DFT results

A Ga atom (bonded to 4 O; 3.32 Å from the defect) at interstitial H (charge +1; as a hydroxyl; nearest metals Zn at 2.2 Å, Zn at 2.5 Å, Zn at 2.5 Å, In at 2.7 Å and Zn at 3.1 Å) in In-Ga-Zn oxide (amorphous, 1:1:2 metal atomic ratio) was studied in DFT-r2SCAN (remark: not checked against measurements; a learned potential made the glass; without the cell's charged background, about 0.2 eV higher per unit of positive charge; with the core hole its sign may differ), where its ΔE_B(Ga 1s, initial state) with respect to the pristine-film Ga average equals -0.38 eV and its Ga 1s binding energy shift in the initial-state approximation, relative to the same atom without the defect equals 0.08 eV.
Within LAK ΔSCF on r2SCAN geometries, a Ru atom (bonded to 1 Si at 2.34 Å and 9 Ru at 2.54 to 2.74 Å; in the electrode's outer plane) in a stack of amorphous SiO2 between Ru(0001) electrodes with 1.1 more O per nm² (remark: atoms' shifts narrowly missed their lab check; one small model of the interface) is found to have a shift in Ru 3d core-electron binding energy (CEBE) on going from RuO4 gas (vacuum-level zero) to the solid (Fermi-level zero) of -15.58 eV and a ΔBE (Ru 3d, vs. electrode-interior mean) of -0.36 eV.
Within LC-ωPBE-D3(BJ)/SMD//B3LYP-D4, the aqueous cleavage of the Si-N bond of SiF3-NHSiH3 (a cluster model of silicon nitride) by acetic acid (3 additional explicit water molecules, 1 M etchant, associative mechanism) (remark: this method missed its lab check) is found to have a relative Gibbs energy of the pre-reactive complex (25 °C, separated reactants as zero) of 23.6 kJ/mol, a relative Gibbs energy of intermediate 1 (adduct, 25 °C, separated reactants = 0) of 10.9 kJ/mol, a free energy of intermediate 2 (an adduct) with respect to the isolated reactants at 25 °C of 14.8 kJ/mol, a ΔG(separated reactants → adduct IM3) at 25 °C of -13.5 kJ/mol, a Gibbs free energy of TS4 (Si–O bond formation) relative to the separated reactants at 25 °C of 10.0 kJ/mol and a ΔG_IM4 relative to the sum of the isolated reactants (adduct, T = 25 °C) of -10.4 kJ/mol.
Within rev-vdW-DF2//r2SCAN+rVV10, RuO4 adsorbed on a full inhibitor layer of pyrrole (bound by pyrrole → C4H4N* + ½ H2; 4.0 per nm²), less one molecule per cell, on bare (111) face of copper (1.48 nm² supercell) (remark: not checked against measurements) is found to have a molecular adsorption energy, E(surface + molecule) − E(surface) − E(molecule) of -2.56 eV.
Ti(NH)I* dissociation to TiNI* + H* on the TiN(100) surface exposing both N and Ti was studied in harmonic transition-state theory on r2SCAN+rVV10//rev-vdW-DF2 (remark: the same calculation in rev-vdW-DF2 missed its lab check on barriers; the barrier may be too low, as DFT didn't follow the whole path), where its log10 of the forward rate constant in s⁻¹ at 200 °C equals 3.2, its log10 of the forward rate constant in s⁻¹ at 300 °C equals 4.8, its log10 of the forward rate constant in s⁻¹ at 400 °C equals 5.9 and its log10 k_b (s⁻¹ per site, unit coverages) at 300 °C equals 10.8.
Within DFT-PBEsol, perovskite BaTiO3 with 2 Ga for Ti and 1 O vacancy in 8 formula units (lowest arrangement found, stress-free, space group P4mm, pseudocubic axes a ≤ b ≤ c) (remark: the same calculation in PBEsol on the r2SCAN+rVV10 structure missed its lab check) is found to have an ε_∞,aa of 5.88, an optical dielectric constant along the b axis of 5.88 and an optical permittivity ε_∞ along c of 5.29.
Within DFT-r2SCAN, an In atom (bonded to 6 O; 3.37 Å from the defect) at interstitial H (charge -1; as a hydroxyl; nearest metals Zn at 2.5 Å, In at 2.7 Å, In at 2.9 Å, Zn at 3.0 Å and In at 3.4 Å) in low-density a-InGaZnO4 (ρ = 5.24 g/cm³) (remark: not checked against measurements; a learned potential made the glass; the structure isn't a minimum in HSE06; it may ionize in a larger cell; metals trap two of the electrons, and in HSE06 such forms are almost never as stable as charge +1; without the cell's charged background, about 0.2 eV higher per unit of positive charge; with the core hole its sign may differ) is found to have a ΔE_B(In 1s, initial state) with respect to the pristine-film In average of 0.08 eV and an In 1s binding energy shift in the initial-state approximation, relative to the same atom without the defect of 0.03 eV.
A phosphorus interstitial in germanium (Ge) was studied in DD-RSH-CAM, where its minimum P–Ge interatomic distance in charge state +1 equals 2.22 Å, its minimum P–Ge interatomic distance in charge state 0 equals 2.22 Å and its minimum P–Ge interatomic distance in charge state -1 equals 2.20 Å.
Within HSE06 on r2SCAN geometries, a Zn atom (bonded to 4 O at 1.98 to 2.00 Å) in amorphous ternary oxide containing indium and zinc in a mole ratio of 1 to 1 (no defects, quench #4) (remark: such values missed their lab check; a learned potential made the glass) is found to have a C_Q (e²qQ/h) of ⁶⁷Zn of -11.2 MHz.
A surface Ir atom (bonded to H and 9 Ir, and to Al of the adsorbate; 1.1 Å below the adsorbate-free surface's top heavy atom) beside reacted AlHMe2 (split into CH3Al (on Ir and O), H (on Ir) and CH3 (on O)) on Ir(111) surface with a 1/4 ML (2×2) oxygen overlayer in fcc hollow sites (adsorbed at a surface density of 0.98 × 10¹⁴ per cm²) was studied in RPBE ΔSCF on r2SCAN+rVV10 geometries (remark: its lab check passed, but had no case like this; other products may be lower), where its Ir 4f7/2 binding energy (referenced to the Fermi level, calibrated to one measured line) equals 60.56 eV and its ΔE_B(Ir 4f7/2) relative to the substrate line equals -0.25 eV.
H2O adsorbed on bare monoclinic ZrO2(001) (coverage 0.93 per nm², reacted: split into OH (on Zr) and H (on O), 1 O-H bond opened) was studied in rev-vdW-DF2//r2SCAN+rVV10 (remark: the surface is metastable, as it has a lower form; other products may be lower), where its reactive adsorption energy E_ads vs. gas-phase adsorbate (more negative = stronger binding) equals -2.21 eV.
an isolated pair of neutral Na and Te atoms (lowest electronic state found, relative to the separate atoms) was studied in scalar-relativistic ωB97M-V (remark: not checked against measurements), where its interaction energy at a separation of 0.7 Å equals 397.1 eV, its interaction energy at a separation of 0.8 Å equals 251.4 eV, its interaction energy at a separation of 0.9 Å equals 156.8 eV, its interaction energy at a separation of 1 Å equals 98.49 eV, its interaction energy at a separation of 1.1 Å equals 63.24 eV and its interaction energy at a separation of 1.2 Å equals 41.66 eV.
Within r2SCAN+rVV10, the reaction Mg* + 2 Cl* + TMEDA(g) → Mg vacancy + MgCl2(TMEDA)(g) (TMEDA = tetramethylethylenediamine) at a top Mg atom (originally bonded to 5 Cl) on MgCl2 (10-14) (1.56 nm² surface cell) (remark: not checked against measurements) is found to have a ΔE_rxn per atom removed (overall reaction) of 0.98 eV.
hydrolytic cleavage of the germanium–silicon bond of the SiGe model compound GeH(SiH3)F-SiH3 by H2O in an aqueous medium (associative pathway in pure water, 3 extra explicit H2O) was studied in LC-ωPBE-D3(BJ)/SMD//B3LYP-D4 (remark: this method missed its lab check; ωB97M-V's barriers for Ge and SiGe are far above those from measured etch rates), where its activation free energy at 25 °C (largest rise from the reactants or any earlier minimum) equals 169.7 kJ/mol and its per-bond log10 TST rate (rate in s⁻¹) in water alone at T = 25 °C equals -16.9.
Within DFT-r2SCAN, the bcc Mo(110) / 3 atomic planes of N-terminated rock-salt TiN(111) / bcc Mo(110) junction (listed from the bottom up, matched at 10:9:10 surface cells, strained by up to 0.9%, close-packed rows parallel) (remark: an idealized interface) is found to have an interlayer gap between the TiN and the upper Mo of 1.25 Å, a shortest N-Mo contact at the top Mo-on-TiN interface of 2.07 Å and a shortest Ti-Mo contact at the top Mo-on-TiN interface of 2.86 Å.
Within a mean-field microkinetic model on RPBE//rev-vdW-DF2 (worse than guessing on published processes), thermal ALD of NiAl on Al/Ni-terminated NiAl(110) from NiCp(NO), then AlI3, then H2 (doses: 10 Pa for 2 s then 100 Pa for 10 s then 100 Pa for 10 s, with 5 s purges) (remark: this model missed its lab check; the model has no sink for the precursor's carbon, so any that stays limits growth; saturation is unsure, as dense layers rebuild the surface; no growth of NiAl, with solid Al2O3 favoured; that may be false, as this functional puts deposition too far uphill; not yet steady) is found to have a net Al growth per cycle at 400 °C of 0.032 atoms/nm² and a net Ni growth per cycle at 400 °C of 0.039 atoms/nm².